Computed values

A Ga atom (bonded to 4 O at 1.80 to 1.87 Å) in In-Ga-Zn oxide (amorphous, 1:3:2 metal atomic ratio) (defect-free, melt-quenched sample 8) was studied in LAK on r2SCAN geometries (remark: such values missed their lab check; a learned potential made the glass), where its C_Q(⁷¹Ga) equals -14.8 MHz.